amorphous Ga-Zn oxide (Ga:Zn = 2:1), O atom (of a hydroxyl; neighbours Ga at 1.88 Å (which has 4 O), Ga at 1.89 Å (4 O); H at 0.998 Å; 1.0 Å from the defect) at an O vacancy holding two H (charge +2; as one H on metal and a hydroxyl; the missing O was bonded to 2 Ga and 2 Zn; nearest metals Ga at 1.9 Å, Zn at 1.9 Å, Ga at 2.4 Å, Zn at 2.5 Å and Zn at 3.3 Å) by r²SCAN (remark: such values missed their lab check; a learned potential made the glass) → quadrupole coupling C_Q of ¹⁷O 6.15 MHz, field-gradient asymmetry η 0.76
amorphous indium gallium zinc oxide with an atomic ratio of In:Ga:Zn = 2:1:1, O atom (bonded to 3 In and 1 Ga at 1.88 to 2.23 Å), defect-free, quenched sample 8 by r2SCAN with semicore states (remark: such values missed their lab check; a learned potential made the glass) → quadrupole coupling C_Q of ¹⁷O 1.52 MHz
amorphous ternary oxide containing gallium and zinc in a mole ratio of 1 to 1, O atom (bonded to 1 Ga and 3 Zn; 3.34 Å from the defect) at interstitial H (charge -1; as a hydroxyl; nearest metals Ga at 2.5 Å, Zn at 2.6 Å, Zn at 2.8 Å, Zn at 2.8 Å and Ga at 3.1 Å) by r²SCAN (remark: such values missed their lab check; a learned potential made the glass; metals trap two of the electrons; includes a lasting rearrangement of the glass; the sign means little, as η is near 1) → quadrupole coupling C_Q of ¹⁷O 1.64 MHz, field-gradient asymmetry η 0.98
amorphous In-Ga oxide (In:Ga = 2:1), O atom (of a hydroxyl; neighbours In at 2.13 Å (which has 6 O), In at 2.16 Å (6 O); H at 0.985 Å; 0.98 Å from the defect) at interstitial H (charge +1; as a hydroxyl; nearest metals In at 2.5 Å, In at 2.6 Å, In at 2.7 Å, In at 2.7 Å and Ga at 3.2 Å) by LAK on r2SCAN geometries (remark: such values missed their lab check; a learned potential made the glass) → quadrupole coupling C_Q of ¹⁷O -5.86 MHz, field-gradient asymmetry η 0.48
amorphous In-Ga-Zn oxide (In:Ga:Zn = 1:3:2), O atom (bonded to 1 Ga and 2 Zn; 3.16 Å from the defect) at an O vacancy (charge 0; the missing O was bonded to 1 In, 1 Ga and 2 Zn; nearest metals In at 1.5 Å, Zn at 1.8 Å, Ga at 2.0 Å, Zn at 2.5 Å and Ga at 3.6 Å) by LAK on r2SCAN geometries (remark: such values missed their lab check; a learned potential made the glass) → quadrupole coupling C_Q of ¹⁷O 3.65 MHz
amorphous ternary oxide containing gallium and zinc in a mole ratio of 5 to 1, O atom (bonded to 3 Ga; 3.06 Å from the defect) at an O vacancy (charge +2; the missing O was bonded to 2 Ga and 1 Zn; nearest metals Zn at 2.1 Å, Ga at 2.4 Å, Ga at 2.6 Å, Ga at 2.9 Å and Ga at 3.2 Å) by HSE06 on r2SCAN geometries (remark: such values missed their lab check; a learned potential made the glass) → quadrupole coupling C_Q of ¹⁷O 5.39 MHz
amorphous Ga-Zn oxide (Ga:Zn = 1:5), O atom (bonded to 4 Zn; 3.88 Å from the defect) at interstitial H (charge +1; as a hydroxyl; nearest metals Zn at 2.4 Å, Zn at 2.6 Å, Zn at 3.1 Å, Ga at 3.1 Å and Zn at 3.1 Å) by HSE06 on r2SCAN geometries (remark: such values missed their lab check; a learned potential made the glass) → quadrupole coupling C_Q of ¹⁷O 3.65 MHz
amorphous indium gallium zinc oxide with an atomic ratio of In:Ga:Zn = 1:3:6, O atom (bonded to 1 Ga and 2 Zn; to 1 Ga and 3 Zn without the defect; 2.49 Å from the defect) at an O vacancy (charge +2; the missing O was bonded to 1 In, 1 Ga and 2 Zn; nearest metals Ga at 2.2 Å, Zn at 2.2 Å, Zn at 2.3 Å, In at 2.5 Å and Zn at 2.9 Å) by r²SCAN (remark: such values missed their lab check; a learned potential made the glass) → quadrupole coupling C_Q of ¹⁷O 4.08 MHz, field-gradient asymmetry η 0.19
amorphous ternary oxide containing indium and gallium in a mole ratio of 1 to 2, O atom (bonded to 1 In and 2 Ga; 3.71 Å from the defect) at an O vacancy holding one H (charge +1; as H on metal; the missing O was bonded to 1 In and 3 Ga; nearest metals Ga at 1.9 Å, Ga at 1.9 Å, Ga at 2.2 Å, In at 2.3 Å and Ga at 3.4 Å) by HSE06 on r2SCAN geometries (remark: such values missed their lab check; a learned potential made the glass) → quadrupole coupling C_Q of ¹⁷O 5.27 MHz
amorphous In-Zn oxide (In:Zn = 1:2), O atom (bonded to 1 In and 2 Zn; 3.76 Å from the defect) at an O vacancy (charge 0; the missing O was bonded to 5 Zn; nearest metals Zn at 1.7 Å, Zn at 1.8 Å, Zn at 2.0 Å, Zn at 2.1 Å and Zn at 2.5 Å) by LAK on r2SCAN geometries (remark: such values missed their lab check; a learned potential made the glass; it may ionize in a larger cell) → quadrupole coupling C_Q of ¹⁷O 3.89 MHz
amorphous indium gallium zinc oxide with an atomic ratio of In:Ga:Zn = 1:1:2, O atom (bonded to 2 In and 1 Zn; to 2 In and 2 Zn without the defect; 2.91 Å from the defect) at an O vacancy holding one H (charge -1; as H on metal; the missing O was bonded to 1 In, 1 Ga and 2 Zn; nearest metals In at 1.6 Å, Ga at 1.6 Å, Zn at 2.5 Å, Ga at 2.9 Å and Zn at 2.9 Å) by LAK on r2SCAN geometries (remark: such values missed their lab check; a learned potential made the glass; metals trap two of the electrons, and in HSE06 such forms are almost never as stable as charge +1) → quadrupole coupling C_Q of ¹⁷O -4.56 MHz
amorphous indium gallium zinc oxide with an atomic ratio of In:Ga:Zn = 2:1:3, O atom (bonded to 2 In and 2 Zn; 2.92 Å from the defect) at an O vacancy holding one H (charge -1; as H on metal; the missing O was bonded to 1 In and 3 Zn; nearest metals Zn at 2.0 Å, Zn at 2.2 Å, In at 2.2 Å, Zn at 2.4 Å and Zn at 3.2 Å) by r²SCAN (remark: such values missed their lab check; a learned potential made the glass; it may ionize in a larger cell; metals trap two of the electrons, and in HSE06 such forms are almost never as stable as charge +1; the sign means little, as η is near 1) → quadrupole coupling C_Q of ¹⁷O 2.42 MHz, field-gradient asymmetry η 0.94
amorphous indium gallium zinc oxide with an atomic ratio of In:Ga:Zn = 2:1:2, O atom (bonded to 1 In, 1 Ga and 1 Zn; 2.82 Å from the defect) at interstitial H (charge +1; as a hydroxyl; nearest metals Zn at 2.4 Å, Zn at 2.4 Å, In at 2.5 Å, In at 2.6 Å and Ga at 2.7 Å) by LAK on r2SCAN geometries (remark: such values missed their lab check; a learned potential made the glass) → quadrupole coupling C_Q of ¹⁷O 4.40 MHz
amorphous indium gallium zinc oxide with an atomic ratio of In:Ga:Zn = 1:2:1, O atom (bonded to 2 In and 1 Ga at 1.81 to 2.12 Å), defect-free, quenched sample 5 by LAK on r2SCAN geometries (remark: such values missed their lab check; a learned potential made the glass) → quadrupole coupling C_Q of ¹⁷O 4.15 MHz
amorphous ternary oxide containing indium and gallium in a mole ratio of 1 to 1, O atom (bonded to 3 In and 1 Ga; 2.72 Å from the defect) at an O vacancy holding two H (charge +2; as one H on metal and a hydroxyl; the missing O was bonded to 3 Ga; nearest metals Ga at 1.9 Å, Ga at 2.0 Å, Ga at 2.4 Å, In at 3.3 Å and Ga at 3.3 Å) by r²SCAN (remark: such values missed their lab check; a learned potential made the glass) → quadrupole coupling C_Q of ¹⁷O -1.66 MHz, field-gradient asymmetry η 0.24
amorphous ternary oxide containing indium and zinc in a mole ratio of 2 to 1, O atom (bonded to 3 In and 1 Zn; to 2 In and 1 Zn without the defect; 3.07 Å from the defect) at an O vacancy (charge 0; the missing O was bonded to 3 In; nearest metals In at 1.9 Å, In at 2.0 Å, In at 2.5 Å, Zn at 3.0 Å and Zn at 3.1 Å) by r²SCAN (remark: such values missed their lab check; a learned potential made the glass) → quadrupole coupling C_Q of ¹⁷O 3.16 MHz, field-gradient asymmetry η 0.61
amorphous indium gallium zinc oxide with an atomic ratio of In:Ga:Zn = 1:4:1, O atom (bonded to 2 Ga and 1 Zn; 2.85 Å from the defect) at an O vacancy (charge +2; the missing O was bonded to 2 Ga and 1 Zn; nearest metals Ga at 2.0 Å, Ga at 2.3 Å, Ga at 2.6 Å, Zn at 2.7 Å and In at 3.4 Å) by r²SCAN (remark: such values missed their lab check; a learned potential made the glass; includes a lasting rearrangement of the glass) → quadrupole coupling C_Q of ¹⁷O 5.28 MHz, field-gradient asymmetry η 0.09
amorphous In-Ga-Zn oxide (In:Ga:Zn = 3:2:1), O atom (bonded to 1 In, 1 Ga and 2 Zn; 3.32 Å from the defect) at interstitial H (charge -1; as H on metal; nearest metals In at 1.8 Å, Ga at 2.5 Å, Zn at 2.7 Å, In at 3.0 Å and Ga at 3.1 Å) by LAK on r2SCAN geometries (remark: such values missed their lab check; a learned potential made the glass; usually not the lowest form at this charge) → quadrupole coupling C_Q of ¹⁷O 2.73 MHz
amorphous indium gallium zinc oxide with an atomic ratio of In:Ga:Zn = 3:1:2, O atom (bonded to 2 In and 1 Ga; 3.37 Å from the defect) at an O vacancy with one H 2.1 Å away (charge -1; as H on metal; the missing O was bonded to 3 In; the metals nearest to the vacant site are In at 1.8 Å, In at 2.1 Å, In at 2.5 Å, In at 3.7 Å and In at 3.7 Å) by HSE06 on r2SCAN geometries (remark: such values missed their lab check; a learned potential made the glass; the structure isn't a minimum in HSE06; it may ionize in a larger cell; metals trap two of the electrons, and in HSE06 such forms are almost never as stable as charge +1) → quadrupole coupling C_Q of ¹⁷O 5.68 MHz
amorphous indium gallium zinc oxide with an atomic ratio of In:Ga:Zn = 4:1:1, O atom (bonded to 1 In, 1 Ga and 1 Zn; to 2 In, 1 Ga and 1 Zn without the defect; 2.86 Å from the defect) at an O vacancy (charge +2; the missing O was bonded to 2 In and 1 Ga; nearest metals In at 2.5 Å, Ga at 2.6 Å, In at 2.6 Å, In at 3.2 Å and In at 3.5 Å) by HSE06 on r2SCAN geometries (remark: such values missed their lab check; a learned potential made the glass; the sign means little, as η is near 1) → quadrupole coupling C_Q of ¹⁷O -4.39 MHz
amorphous In2O3, O atom (bonded to 4 In; 3.00 Å from the defect) at an O vacancy holding two H (charge +2; as one H on metal and a hydroxyl; the missing O was bonded to 4 In; nearest metals In at 2.1 Å, In at 2.1 Å, In at 2.4 Å, In at 2.6 Å and In at 3.5 Å) by r²SCAN (remark: such values missed their lab check; a learned potential made the glass) → quadrupole coupling C_Q of ¹⁷O 1.15 MHz, field-gradient asymmetry η 0.72
amorphous ternary oxide containing indium and zinc in a mole ratio of 1 to 3, O atom (bonded to 1 In and 3 Zn; 3.04 Å from the defect) at an O vacancy holding one H (charge -1; as H on metal; the missing O was bonded to 2 In and 1 Zn; nearest metals Zn at 1.9 Å, In at 2.1 Å, In at 2.2 Å, Zn at 2.6 Å and Zn at 2.9 Å) by HSE06 on r2SCAN geometries (remark: such values missed their lab check; a learned potential made the glass; it may ionize in a larger cell; metals trap two of the electrons, and in HSE06 such forms are almost never as stable as charge +1) → quadrupole coupling C_Q of ¹⁷O -2.23 MHz
amorphous ternary oxide containing indium and gallium in a mole ratio of 1 to 5, O atom (bonded to 1 In and 2 Ga; 2.80 Å from the defect) at interstitial H (charge -1; as H on metal; nearest metals Ga at 1.9 Å, In at 1.9 Å, Ga at 3.0 Å, Ga at 3.2 Å and Ga at 3.5 Å) by r²SCAN (remark: such values missed their lab check; a learned potential made the glass; usually not the lowest form at this charge) → quadrupole coupling C_Q of ¹⁷O 5.67 MHz, field-gradient asymmetry η 0.44
amorphous ternary oxide containing indium and zinc in a mole ratio of 1 to 1, O atom (bonded to 3 In; 3.55 Å from the defect) at an O vacancy (charge +2; the missing O was bonded to 4 In; nearest metals In at 2.2 Å, In at 2.3 Å, In at 2.4 Å, In at 2.8 Å and Zn at 3.2 Å) by LAK on r2SCAN geometries (remark: such values missed their lab check; a learned potential made the glass) → quadrupole coupling C_Q of ¹⁷O 4.23 MHz